Q: What does r2SCAN+rVV10 with HSE06 band edges give for the Se self-interstitial (Se_i) in In2SrSe4 (space group Fddd, No. 70) (at the allowed chemical potentials that minimize its formation energy) (remark: further charges may be stable)?
A: The formation energy with Fermi level in mid gap is 0.90 eV.